Simulation summary

[r2SCAN+rVV10] SnSb4 in R-3m, no spin: V/N = 30.2 A^3/atom
[hybrid DFT (HSE06)] Ag2BeSiO4 in Pc (remark: or more): minimum vertical separation between the two lowest conduction bands near the CBM (HSE06) = 3 eV
[DFT (r2SCAN)] cubic Hf3SiO8 in P-43m: highest zone-centre vibrational wavenumber excluding the longitudinal-optical (LO) shift = 829 1/cm, Raman shift of the strongest line from 120 to 400 cm⁻¹ = 340 1/cm, differential Raman cross-section per unit volume of the most intense peak between 120 and 400 cm⁻¹ = 92.4 10⁻⁹ per cm and steradian, Raman area ratio A_peak/A_total (strongest peak within 120–400 cm⁻¹ over full spectrum) = 33 %, Raman efficiency summed over all non-longitudinal modes between 120 and 400 cm⁻¹ = 108.8 10⁻⁹ per cm and steradian
[Boltzmann equation in r2SCAN] triclinic BaSiO3 in P-1, temperature: 300: κl,avg at T = 300 K (r²SCAN) = 1.15 W/(m·K), minimum principal component of κph(300 K) from the BTE at the r²SCAN level = 0.90 W/(m·K), κL,max/κL,min at 300 K (r2SCAN, BTE) = 1.65, average relative linewidth ⟨Γ/ω⟩ at 300 K from the r2SCAN phonon Boltzmann equation = 2.87 %, wave-like tunneling fraction of the lattice thermal conductivity at 300 K from the Boltzmann transport equation with r2SCAN = 22.91 %
[hybrid DFT (HSE06)] MgRu2O6 in P42/mnm: κ-weighted median phonon MFP (HSE06, BTE, 300 K) = 87.6 nm, HSE06-BTE ratio of four-phonon to total scattering for heat-conducting modes at T = 300 K = 3.0 %
[DFT (r2SCAN)] triclinic Cu2InAlSe3S in P1: LTC in the direction of easiest heat flow at 300 K from the phonon Boltzmann equation at the r2SCAN level = 5.22 W/(m·K)
[DFT (r2SCAN)] tetragonal Nb5C4N (001) surface in I4/m: electron work function = 3.52 eV
[hybrid DFT (HSE06)] rhombohedral Cu3Ag3Sn4Si6P12 in R3m: calculated electronic band gap = 0.55 eV
[DFT (r2SCAN)] orthorhombic SnSi4 in Cmcm: ΔEf = 0.07 eV per atom
[Boltzmann equation in r2SCAN] cubic ZnS, temperature: 300: κl,avg at T = 300 K (r²SCAN) = 35.9 W/(m·K), minimum principal component of κph(300 K) from the BTE at the r²SCAN level = 35.91 W/(m·K), κL,max/κL,min at 300 K (r2SCAN, BTE) = 1.00, average relative linewidth ⟨Γ/ω⟩ at 300 K from the r2SCAN phonon Boltzmann equation = 1.78 %, wave-like tunneling fraction of the lattice thermal conductivity at 300 K from the Boltzmann transport equation with r2SCAN = 1.08 %; vs experiment: thermal conductivity 27 W/(m K) (cubic, single crystal, undoped)
[DFT (r2SCAN)] tetragonal LaYTi2O5S2 (110) surface in I4mm: surface energy = 0.95 J/m2
[DFT (r2SCAN)] GaAsO4 in P21/c, (010) surface: surface energy = 0.96 J/m2
[DFT (r2SCAN)] tetragonal NbVZn4Ga2 in P4/mmm: shear elastic modulus = 86 GPa, Young's modulus (Y) = 214 GPa
[DFT (r2SCAN)] CaBeB2O5 in C2: calculated density = 2.85 g/cm³, formation energy ΔEcp relative to the most competing phases = 80 meV atom⁻¹, cohesive energy = 6.44 eV per atom
[DFT (r2SCAN)] tetragonal La2C2N in I41/amd: hyperbolic window width ΔE = 0.18 eV, CIELAB chroma = 10, lightness index L* = 57, a* (+ red, − green) = 0.00, b* component in CIE L*a*b* color space = 10, smallest principal value of ħω_p = 3.36 eV
[DFT (r2SCAN)] tetragonal Ti4VSiB2 in I4/mcm: maximum local moment m_max = 1.00 μB, magnetisation μ0M = 0.00 T, unsigned degree of spin polarisation at EF = 0.00 %, ferromagnetic stabilization energy relative to the lowest competing magnetic order = -9 meV per magnetic atom
[DFT (r2SCAN)] anti-ThCr2Si2-type La2BiO2 (103) surface: electron work function = 2.81 eV
[DFT (r2SCAN)] orthorhombic GaTaO4 (110) surface in Pnc2: surface energy = 1.64 J/m2
[HSE06+MBD (on r2SCAN+D3's structures)] monoclinic SOF2 in P21, scheme: MBD, parts: molecules: HSE06+MBD lattice energy = 24.8 kJ mol⁻¹
[Boltzmann equation in r2SCAN+rVV10] Cs2RbBiTe3 in Pnma: wave-like tunneling fraction of the lattice thermal conductivity at 300 K from the Boltzmann transport equation with r2SCAN = 45.00 %, κL,max/κL,min at 300 K (r2SCAN, BTE) = 1.54, minimum principal component of κph(300 K) from the BTE at the r²SCAN level = 0.18 W/(m·K), average relative linewidth ⟨Γ/ω⟩ at 300 K from the r2SCAN phonon Boltzmann equation = 7.60 %, r²SCAN+rVV10 κl,avg at T = 300 K = 0.24 W/(m·K)
[HSE06+D3] orthorhombic BHS in Pnnm: ΔEf = -0.42 eV per atom
[hybrid DFT (HSE06)] orthorhombic Al2S3 in Pna21: calculated electronic band gap = 2.76 eV; vs experiment: Al2S3 (wurtzite): band gap 4.1 eV (298 K)
[strained cells' levels (r2SCAN, without spin-orbit coupling)] rhombohedral La6TeO12 in R-3, temperature: 900, bands: hse06, carriers: electrons, doping: 19: deformation potential Ξ of the conduction band = 2.0 eV
[r2SCAN+rVV10] tetragonal Pd4Cu3H3 in I4mm: shear elastic modulus = 53 GPa, Young's modulus (Y) = 143 GPa